Computed values

Compound	Symmetry	Case	Theory	Remark	Result
bare monoclinic HfO2(-111)	-	C atom (bonded to 3 H and C; one of 2 alike) of intact adsorbed iPrOH, coverage 0.76 per nm²	PBEsol ΔSCF on r2SCAN+rVV10 geometries	not checked against measurements	core-level C 1s binding-energy shift (relative to C bonded to 3 H and C in gaseous iPrOH, a mean over 2 such atoms) -0.34 eV
amorphous 1:1:2 indium-gallium-zinc oxide	-	Ga atom (with a share of the trapped electrons; neighbours O at 1.91, 1.94 and 1.94 Å; nearest metal Ga at 2.44 Å; 1.54 Å from the defect) at an O vacancy holding one H (charge -1; as H on metal; the missing O was bonded to 2 Ga and 1 Zn; nearest metals Ga at 1.5 Å, Ga at 1.7 Å, Zn at 2.1 Å, Zn at 3.2 Å and Zn at 3.4 Å)	r2SCAN ΔSCF	not checked against measurements; a learned potential made the glass; metals trap two of the electrons, and in HSE06 such forms are almost never as stable as charge +1; without the cell's charged background, about 0.2 eV higher per unit of positive charge	core-level Ga 2p binding-energy shift (relative to its element's mean in the defect-free film) -0.48 eV
P substituting for Si at the coincidence interface of tetragonal MoSi2(110) with two sheets of graphene	-	one solute atom per 0.71 nm², matched at 4:13 surface cells, rotated by 13.9°, graphene strained by 2.1% and 1.8%	RPBE+D4	the same calculation in r2SCAN missed its lab check; an idealized interface, with no sites tried inside the graphene	Rice-Wang change in the work of separation per solute atom (negative if embrittling) (solute on the MoSi2 fracture surface) 0.01 eV
rupture of the Si–N linkage upon HF2⁻ attack on Si(NH2)2F–NHSiH3 (a molecular model of silicon nitride) in aqueous media	-	associative pathway, 6 additional explicit waters, etchant concentration 1 mol/L	LC-ωPBE-D3(BJ)/SMD//B3LYP-D4	this method missed its lab check	Gibbs energy of the third intermediate relative to the separated reactants (adduct, 25 °C) -47.6 kJ/mol; Gibbs energy of the fourth transition state relative to the separated reactants (2 H transfers, 25 °C) -18.0 kJ/mol; Gibbs energy of the fourth intermediate relative to the separated reactants (adduct, 25 °C) -24.6 kJ/mol; Gibbs energy of the fifth transition state relative to the separated reactants (Si-N breaks, 25 °C) 0.2 kJ/mol
the gas-phase dissociative ionization e⁻ + CuCp(PH3) → CuCp⁺ + PH3 + 2 e⁻	-	-	CCSD(T)//ωB97X-D3(BJ)	not checked against measurements	thermochemical threshold energy at 0 K 9.51 eV
fluorinated w-ZnO(10-10), 11.9 F nm⁻²	-	surface Zn atom (bonded to 2 O and F, and to F of the adsorbate; 2.6 Å below the adsorbate-free surface's top heavy atom) beside intact adsorbed MoF6, θ = 0.75 nm⁻²	HSE06 ΔSCF on r2SCAN+rVV10 geometries	its lab check passed, but had no case like this; the surface is metastable, as it has a lower form; partly dissociated, with a bond stretched by over 18%; its calibration, in a metal, may not carry over; at best metastable, as a reacted form is lower; a bond of the surface opens	core-level Zn 2p3/2 binding energy (from the vacuum level of the adsorbate-free surface, calibrated to one measured line) 1029.12 eV
MgO	Fm-3m	B on Mg's site next to N on O's site, charge -1, spin 1/2, about Cs symmetry, nucleus: O with 6 Mg at 2.02 to 2.12 Å, 4.02 Å from the atom with the most spin	HSE06	this charge is never the stable one	isotropic ¹⁷O hyperfine coupling a -7.44 MHz; axial ¹⁷O hyperfine coupling b (A∥ = a + 2b) -0.55 MHz; quadrupole coupling eQVzz/h of ¹⁷O 0.37 MHz; field-gradient asymmetry η 0.27; net spin on the atom (in its Voronoi cell) 0.004 electrons; net s spin on the atom (in its PAW sphere) 0.001 electrons
OH-terminated α-cristobalite SiO2(101) with 4.9 single Si-OH groups per nm²	-	band of the O-H stretch of weakly hydrogen-bonded OH bonded to Si (one mode per cell) at the reacting site before the step O-MoCl4* + SiH4 → O-MoHCl3* + SiH3Cl (earlier: MoCl5 binds at O-H and loses Cl as HCl), in-plane cell area of 1.6 nm²	r2SCAN+rVV10	-	mean length of the stretching bonds 0.968 Å; Cartesian force constant between the bond's two atoms (along the bond) 46.1 eV/Å²; hydrogen-bond length from H to Cl 2.33 Å
Si(001)/SiO2/Al2O3 stack	-	Si atom (bonded to 3 Si at 2.40 to 2.46 Å; 0.0 Å from the defect's centre; 0.2 Å into the Si from the Si/SiO2 interface at the channel's upper face) at a Si dangling bond (backed by three Si) (charge -1; 0.2 Å into the Si from the Si/SiO2 interface at the channel's upper face) in a stack	HSE06 ΔSCF	atoms' shifts narrowly missed their lab check; one small model of the interface; the frozen core made Si's shifts 12% too large in test molecules	core-level Si 2p binding-energy shift (relative to the same atom without the defect) -1.55 eV
bare (10-10) face of GaN	-	C atom (in CH3Ga; bonded to 3 H and Ga) of reacted GaMe3 (split into CH3Ga (on Ga and N) and 2 × CH3 (on Ga)), θ = 1.01 nm⁻²	HSE06 ΔSCF on r2SCAN+rVV10 geometries	not checked against measurements; other products may be lower	core-level C 1s binding-energy shift (relative to C bonded to 3 H and Ga in gaseous GaMe3) 0.18 eV
3C-gallium monophosphide	-	O-for-P substitution neighboring a Si-for-Ga substitution, charge -1, spin 1/2, about C1 symmetry, nucleus: Ga with 3 P at 2.42 to 2.57 Å and 1 Ga at 2.81 Å, 2.81 Å from the atom with the most spin	PBEsol on HSE06 geometries	this charge is never the stable one; the isotropic part lacks core polarization	isotropic ⁶⁹Ga hyperfine coupling a 1441 MHz; axial ⁶⁹Ga hyperfine coupling b (A∥ = a + 2b) 12.3 MHz
the reaction BH3* + I* → BH2* + HI* on Mo(110) precovered with 6.2 I per nm²	-	1.12 nm² cell	harmonic transition-state theory on optB88-vdW//rev-vdW-DF2	the same calculation in rev-vdW-DF2 missed its lab check on clean surfaces' barriers; the barrier may be too high, as the path starts above the reactants' lowest state	log10 of the forward rate constant in s⁻¹ (200 °C, per site at unit coverages) -7.2; log10 of the forward rate constant in s⁻¹ (300 °C, per site at unit coverages) -3.5; log10 of the forward rate constant in s⁻¹ (400 °C, per site at unit coverages) -0.8; log10 of the backward rate constant in s⁻¹ (300 °C, per site at unit coverages) 10.6